[r²SCAN+rVV10] KLiS in P4/nmm, (001) surface: ionization potential (IP) = 2.84 eV